{"compound": "BeB10C4(31-1) surface", "space_group": "C2, #5", "method": "r²SCAN", "remark": "may be polar", "E_surf [J m⁻²]": 2.3}
{"compound": "ordered Sn0.0625Ge0.5625Si0.375(311) surface", "space_group": "F-43m, #216", "method": "r²SCAN", "E_surf [J m⁻²]": 1.2}
{"compound": "Mo5Ga", "space_group": "P-3m1", "system": "(10-14) surface", "method": "r²SCAN", "E_surf [J m⁻²]": 2.8}
{"compound": "TaSbO5(21-1) surface", "space_group": "P2/c, #13", "method": "r²SCAN", "E_surf [J m⁻²]": 1.2}
{"compound": "SnCaTe2(10-14) surface", "space_group": "R-3m, #166", "method": "r²SCAN+rVV10", "E_surf [J m⁻²]": 0.4}
{"compound": "WAl2O6(010) surface", "space_group": "Pbcn, #60", "method": "r²SCAN", "E_surf [J m⁻²]": 1.1}
{"compound": "Al13Zr5Ge2(121) surface", "space_group": "I4/m, #87", "method": "r²SCAN", "E_surf [J m⁻²]": 1.6}
{"compound": "MgCsI3(21-30) surface", "space_group": "P6_3/mmc, #194", "method": "r²SCAN+rVV10", "remark": "perhaps lowered by a distortion", "E_surf [J m⁻²]": 0.2}
{"compound": "D022 Al3Hf(112) surface", "method": "r²SCAN", "E_surf [J m⁻²]": 1.6}
{"compound": "NiCo3Mn2(151) surface", "space_group": "Cmmm, #65", "method": "r²SCAN", "E_surf [J m⁻²]": 2.4}
{"compound": "La23Zr", "space_group": "P63/mcm", "system": "(11-20) surface", "method": "r²SCAN", "E_surf [J m⁻²]": 0.8}
{"compound": "HfNiB2", "space_group": "Cmcm", "system": "(111) surface, no spin", "method": "r²SCAN", "E_surf [J m⁻²]": 2.9}